Calculated properties

Boltzmann equation in r2SCAN+U predicts that CaLaCrTiO$_{6}$ (space group Pc, monoclinic) (remark: without scattering by spins) has a κ$_{L}$,max/κ$_{L}$,min at 600 K from the r²SCAN+U phonon BTE of 1.04, a κ$_{lat}$ along the lowest-conductivity axis (T = 600 K, BTE, r²SCAN+U) of 2.72 W/m·K and a κ$_{l}$,avg at T = 600 K from r²SCAN+U of 2.77 W/m·K.